Calculated properties

Compound  Case  Theory  Remark  Result
AlMe3 adsorbed on Si0.5Ge0.5(100)-(2×1), with one Cl on each dimer atom  intact molecule, surface coverage 0.82 nm^-2  RPA@PBEsol//r2SCAN+rVV10  not checked against measurements; one random arrangement of the alloy; counts from the monomer, though the vapour can be largely dimers; at best metastable, as a reacted form is lower in r2SCAN+rVV10  adsorption energy (negative if bound) -0.31 eV
CH3NH2 adsorbed on the Si-terminated CoSi2(111) surface  -  optB88-vdW//rev-vdW-DF2  the same calculation in rev-vdW-DF2 missed its lab check  adsorption energy (negative if bound) -1.15 eV; formation energy (against CH4(g), NH3(g) and H2(g)) -0.12 eV
HCl + bare siloxane-terminated α-quartz SiO2(0001) system  intact molecule, surface coverage 0.70 nm^-2  CCSD(T)-corrected RPA+rSE//r2SCAN+rVV10  not checked against measurements  adsorption energy (negative if bound) -0.19 eV
SiMe3(NMe2) adsorbed on bare α-MoO3(010)  intact molecule, surface coverage 0.77 nm^-2  rev-vdW-DF2//r2SCAN+rVV10  not checked against measurements; the gap nearly closes, so it's sensitive to the cell and method; at best metastable, as a reacted form is lower in r2SCAN+rVV10  adsorption energy (negative if bound) -0.74 eV
SiMe3(NHSiMe3) adsorbed on Ge(100)-(2×1), with one H on each dimer atom  intact molecule, surface coverage 0.78 nm^-2  RPBE-D3//r2SCAN+rVV10  not checked against measurements  adsorption energy (negative if bound) -0.48 eV
SF6 adsorbate on non-crystalline Al2O3 with an areal density of 7.2 OH groups per nm²  intact molecule, surface coverage 0.90 nm^-2  RPBE-D3//r2SCAN+rVV10  not checked against measurements; one small patch, and a learned potential made the glass; the surface is metastable, as it has a lower form; a bond of the surface opens  adsorption energy (negative if bound) -0.31 eV
F atom adsorbed on the clean Co(0001) surface  surface concentration 1.19E14 cm-2  rev-vdW-DF2  the same calculation in r2SCAN+rVV10 missed its lab check  adsorption energy (negative if bound) -4.40 eV; adsorption energy (against half a free F2 molecule) -3.21 eV
CH2 on mono-Cl-terminated Si(100)-(2×1), both dimer atoms carrying one Cl each  intact molecule, surface coverage 0.85 nm^-2  ωB97M-V//r2SCAN+rVV10  not checked against measurements; distant slab atoms move, so it may depend on the cell's size; at best metastable, as a reacted form is lower in r2SCAN+rVV10  adsorption energy (negative if bound) -1.92 eV
CO adsorbed on a (111) rhodium surface already carrying 4.0 CO per square nanometer  1.01 nm² surface supercell  optB88-vdW//rev-vdW-DF2  the same calculation in rev-vdW-DF2 missed its lab check on clean surfaces  adsorption energy (negative if bound) -1.88 eV; change in adsorption energy from the clean surface (positive if weaker) 0.12 eV
Al(dmap)(CH3)2 adsorbed on Cu(111)  dmap: 1-dimethylamino-2-propoxide  r2SCAN+rVV10//rev-vdW-DF2  the same calculation in rev-vdW-DF2 missed its lab check  adsorption energy (negative if bound) -1.25 eV; formation energy (against Al(s), CH4(g), H2O(g), NH3(g) and H2(g)) 3.54 eV
HfI4 adsorbed on the clean anatase TiO2(101) surface  intact molecule, surface coverage 0.86 nm^-2  HSE06-D3//r2SCAN+rVV10  not checked against measurements  adsorption energy (negative if bound) -3.22 eV
AlCl3/hydroxylated wz-ZnO(0001) with a bridging OH coverage of 5.6 nm⁻²  intact molecule, surface coverage 0.92 nm^-2  RPA+rSE@PBEsol//r2SCAN+rVV10  not checked against measurements; partly dissociated, with a bond stretched by over 18%; the slab has an unscreened polarization field; counts from the monomer, though the vapour can be largely dimers; at best metastable, as a reacted form is lower in r2SCAN+rVV10; a bond of the surface opens  adsorption energy (negative if bound) -3.62 eV
adsorption structure of SiCl4 on bare, non-hydroxylated β-Si3N4(10-10)  intact molecule, surface coverage 0.76 nm^-2  RPBE-D3//r2SCAN+rVV10  not checked against measurements; at best metastable, as a reacted form is lower in r2SCAN+rVV10  adsorption energy (negative if bound) -0.73 eV
Hacac adsorbed on Si-terminated PtSi(011) (axes b < a < c)  Hacac: acetylacetone (enol)  r2SCAN+rVV10//rev-vdW-DF2  the same calculation in rev-vdW-DF2 missed its lab check  adsorption energy (negative if bound) -2.40 eV; formation energy (against CH4(g), H2O(g) and H2(g)) 3.62 eV
W(CO)6 adsorption complex on clean Ta(110)  intact molecule, surface coverage 0.81 nm^-2  rev-vdW-DF2  the same calculation in r2SCAN+rVV10 missed its lab check; at best metastable, as a reacted form is lower in r2SCAN+rVV10  adsorption energy (negative if bound) -7.38 eV
WF6 on aminated m-HfO2(001) (3.8 bridging NH2 and 3.8 bridging OH per nm²)  intact molecule, surface coverage 0.95 nm^-2  ωB97M-V//r2SCAN+rVV10  not checked against measurements; the surface is metastable, as it has a lower form; at best metastable, as a reacted form is lower in r2SCAN+rVV10  adsorption energy (negative if bound) -1.42 eV
Ir(MeCp)(cod) adsorbed on Ir(211)  cod: 1,5-cyclooctadiene  r2SCAN+rVV10//rev-vdW-DF2  the same calculation in rev-vdW-DF2 missed its lab check  adsorption energy (negative if bound) -5.07 eV; formation energy (against Ir(s), CH4(g) and H2(g)) 11.52 eV
benzotriazole adsorbed on bare Ru(0001)  intact molecule, surface coverage 0.99 nm^-2  r2SCAN+rVV10  this method missed its lab check  adsorption energy (negative if bound) -3.13 eV
MoOBr2 adsorbed on Si-terminated Mo3Si(110)  -  rev-vdW-DF2  this method missed its lab check  adsorption energy (negative if bound) -4.20 eV; formation energy (against Mo(s), HBr(g), H2O(g) and H2(g)) -3.27 eV
C2H4 adsorbate on a clean NiAl(110) substrate  intact molecule, surface coverage 1.08 nm^-2  RPBE  the same calculation in r2SCAN+rVV10 missed its lab check  adsorption energy (negative if bound) 0.06 eV
B2H6 adsorbed on hydroxylated rutile SnO2(110), with 4.7 terminal OH and 4.7 bridging OH per nm²  coverage 0.78 per nm², intact  ωB97M-V//r2SCAN+rVV10  not checked against measurements; depends on the slab's thickness  adsorption energy (negative if bound) -0.31 eV
N2H4 adsorbed on Mo(111)  -  rev-vdW-DF2  this method missed its lab check  adsorption energy (negative if bound) -1.47 eV; formation energy (against NH3(g) and H2(g)) 0.42 eV
Al(CH3)3* on γ-TiAl(110) with Al termination  -  r2SCAN+rVV10//rev-vdW-DF2  the same calculation in rev-vdW-DF2 missed its lab check; some starts fell apart, so it may be short-lived; the slab's lower magnetic state isn't used  adsorption energy (negative if bound) -1.20 eV; formation energy (against Al(s), CH4(g) and H2(g)) 0.98 eV
B2H6 bound to hydroxylated monoclinic ZrO2(-111), areal density of bridging OH 4.5/nm²  intact molecule, surface coverage 0.75 nm^-2  rev-vdW-DF2//r2SCAN+rVV10  not checked against measurements; at best metastable, as a reacted form is lower in r2SCAN+rVV10  adsorption energy (negative if bound) -0.46 eV
HMe-amd adsorbed on Ni-terminated δ-Ni2Si(100) (axes b < a < c)  HMe-amd: N,N'-dimethylacetamidine  r2SCAN+rVV10//rev-vdW-DF2  the same calculation in rev-vdW-DF2 missed its lab check  adsorption energy (negative if bound) -2.24 eV; formation energy (against CH4(g), NH3(g) and H2(g)) 2.91 eV
ZnEt2 adsorbed on 4H-SiC(0001), with one H on each top Si atom  coverage 0.64 per nm², intact  rev-vdW-DF2//r2SCAN+rVV10  not checked against measurements  adsorption energy (negative if bound) -0.36 eV
WF6/a-InGaZnO4, clean amorphous surface  intact molecule, surface coverage 0.86 nm^-2  r2SCAN+rVV10  not checked against measurements; partly dissociated, with a bond stretched by over 18%; one small patch, and a learned potential made the glass; a bond of the surface opens  adsorption energy (negative if bound) -2.56 eV
O2 adsorbed on bare bixbyite Y2O3(111)  coverage 0.52 per nm², intact  RPBE-D3//r2SCAN+rVV10  not checked against measurements  adsorption energy (negative if bound) -0.18 eV
SiCl3N(C(CH3)(NCH3))(CH3) adsorbed on Ru/Si-terminated CsCl-type RuSi(110)  -  optB88-vdW//rev-vdW-DF2  the same calculation in rev-vdW-DF2 missed its lab check; an adsorbed state has a lower form, perhaps behind a barrier; a lower, chelated state may have been missed  adsorption energy (negative if bound) -0.73 eV; formation energy (against CH4(g), NH3(g), SiH4(g), HCl(g) and H2(g)) 0.58 eV
benzene adsorbed on TiN(111), with a full layer of O in the places of the next N  intact molecule, surface coverage 1.08 nm^-2  r2SCAN+rVV10  not checked against measurements; an idealized termination  adsorption energy (negative if bound) -0.53 eV
BCl3 adsorbed on fluorinated bixbyite In2O3(111), with 3.4 bridging F per nm²  coverage 0.56 per nm², intact  RPBE-D3//r2SCAN+rVV10  not checked against measurements  adsorption energy (negative if bound) -1.43 eV
TiBr4 on clean C54-TiSi2(001)  intact molecule, surface coverage 0.64 nm^-2  optB88-vdW  not checked against measurements; partly dissociated, with a bond stretched by over 18%; the thin slab distorts; the surface is metastable, as it has a lower form  adsorption energy (negative if bound) -4.57 eV